We ran DD-PBE0 on HSE06 geometries on a substitutional magnesium atom in cubic diamond (carbon) (charge -1, spin 1/2, about C3v symmetry, nucleus: C with 3 C at 1.48 to 1.49 Å and 1 Mg at 1.88 Å, with the most spin) and found that its isotropic ¹³C hyperfine coupling constant is 68.3 MHz, its dipolar part of the ¹³C hyperfine interaction, (A∥ − A_iso)/2 is 61.4 MHz and its N↑ − N↓ in the atom's Voronoi cell is 0.493 electrons.
When an oxygen dopant on a carbon site adjacent to a vacancy on the silicon sublattice in 4H-carborundum (4H polytype, charge +1, spin 3/2, on the hexagonal site of C and the quasi-cubic site of Si, about Cs symmetry, nucleus: C with 4 Si at 1.86 to 1.95 Å, 3.12 Å from the atom with the most spin) is calculated with HSE06 hybrid DFT (remark: a state with opposed spins is lower; not HSE06's ground state), the isotropic ¹³C hyperfine coupling constant is 11.2 MHz, the dipolar part of the ¹³C hyperfine interaction, (A∥ − A_iso)/2 is -0.88 MHz, the N↑ − N↓ in the atom's Voronoi cell is 0.046 electrons, the spin-up minus spin-down s occupation in the atom's PAW sphere is 0.005 electrons and the site-projected net spin of p character (PAW sphere) is 0.026 electrons.